DFT results

Sb<sub>2</sub>Si<sub>3</sub>S<sub>6</sub> (No. 2) by DD-RSH-CAM with spin-orbit coupling -> calculated DD-RSH-CAM direct–fundamental gap difference E<sub>g</sub>,dir − E<sub>g</sub> 0.46 eV
CrSi (P213) by DFT (r2SCAN) -> E<sub>form</sub> -0.17 eV atom⁻¹ [experiment: formation enthalpy = -15 kcal/mol (298 K)]
Ni<sub>2</sub>FeBa<sub>2</sub>N<sub>2</sub> (No. 64) by DFT (r2SCAN) -> magnetization M 0.00 μB/atom
La<sub>2</sub>Ca<sub>3</sub>N<sub>4</sub> (No. 12) by PET-OMat, harmonic, on a structure that the potential relaxed and DFT didn't -> MLIP-predicted lowest ω<sub>opt</sub>(Γ) (< 0 if imaginary) 87 cm⁻¹, highest zone-centre mode wavenumber from an ML force field neglecting LO/TO splitting 494 cm⁻¹, lowest phonon frequency at cell-doubling wavevectors from a machine-learning potential (negative if imaginary) 46 cm⁻¹, MLIP minimum phonon frequency ω<sub>min</sub> (negative if imaginary, otherwise 0) 0 cm⁻¹, highest phonon frequency from a machine-learned interatomic potential 547 cm⁻¹, average vibrational frequency calculated with a machine-learned force field 237 cm⁻¹
Ca<sub>5</sub>Si<sub>6</sub>O<sub>17</sub>·6H<sub>2</sub>O (No. 8) by hybrid DFT (HSE06) -> calculated E<sub>g</sub> (direct) 6.42 eV
FeAlGe2 (P-3m1) by DFT (r2SCAN) -> E<sub>form</sub> -0.08 eV atom⁻¹
Fe9Ni2Ir5 (P4/mmm) by DFT (r2SCAN) -> V/N 12.9 Å³/atom
SrGa2Ge2O8 (P21/c) by DFT (r2SCAN) -> shear modulus of elasticity 29 GPa, elastic modulus (E) 77 GPa
CaCoN (P42/mmc), (104) surface by DFT-PBEsol -> workfunction 2.81 eV
Han purple (CuBaSi<sub>2</sub>O<sub>6</sub>) (No. 142) by a study of an altermagnet's splitting in HSE06 (with r2SCAN's k-mesh correction) (remark: from a coarse k-mesh) -> mean altermagnetic spin-splitting energy calculated with the HSE06 hybrid functional 0.008 eV
ZrSi<sub>3</sub> (No. 123) by DFT (r2SCAN) -> V/N 16.1 Å³/atom
VMg<sub>3</sub>O<sub>4</sub> (No. 65) by DFT (r2SCAN) -> shear modulus of elasticity 126 GPa, elastic modulus (E) 304 GPa
MnCa<sub>2</sub>SrAsF<sub>5</sub> (No. 186) by r2SCAN+U -> E<sub>form</sub> -3.32 eV atom⁻¹
Zn2SiTe4 (I-4) by r2SCAN+rVV10 -> shear modulus of elasticity 24 GPa, elastic modulus (E) 59 GPa
Y<sub>2</sub>GeTe<sub>4</sub> (No. 8) by r2SCAN+rVV10 -> crystallographic density D<sub>x</sub> 5.55 g/cc, E<sub>hull</sub> (compound itself excluded from the hull) 23 meV per atom, energy of cohesion 4.45 eV atom⁻¹
B<sub>2</sub>AsP (No. 122) by diffusion Monte Carlo on cohesion (with LDA's fixed nodes, against r2SCAN) -> ΔE<sub>coh</sub> (DMC − DFT) -0.02 eV atom⁻¹
TiIrF5 (P-1) by r2SCAN+U -> V/N 14.4 Å³/atom
Mo<sub>2</sub>SnO<sub>7</sub> (No. 65) by r2SCAN+rVV10 -> V/N 13.3 Å³/atom
GaCo<sub>4</sub>Ge<sub>3</sub> (No. 146), (21-31) facet by DFT (r2SCAN) -> γ<sub>surf</sub> 1.50 J/m2
Co<sub>3</sub>O<sub>5</sub>Te (No. 2) by r2SCAN+U+rVV10 -> magnetisation μ<sub>0M</sub> 0.00 T, lowest energy among non-FM spin configurations, referenced to FM -44 meV per magnetic atom
BeB<sub>10</sub>C<sub>4</sub> (No. 5), (11-1) facet by DFT (r2SCAN) (remark: may be polar) -> γ<sub>surf</sub> 2.65 J/m2
Ti2VGa (P-6m2), (10-11) surface by DFT (r2SCAN) -> γ<sub>surf</sub> 2.09 J/m2
MnS<sub>2</sub> (No. 205) by DFT (LDA) -> magnetization M 0.33 μB/atom
ZrTi2Fe2Rh3Sn3 (P3m1) by r2SCAN+DMFT at 600 K with a fixed double counting -> magnetic-ion contribution to the states at the poorer edge of the DMFT gap (0 if there is no gap or a wide band sets it) 0.00 %